Computed values

CuHgAlSe3 in Cm by SG4 => volume 23.5 Å³ per atom
Sb2CrO2S3 in I4/mmm, no spin by HSE (remark: doubtful: it includes the strain energy of another functional's geometry) => energy difference ΔE relative to the ferromagnetically initialised solution 2408 meV per Cr atom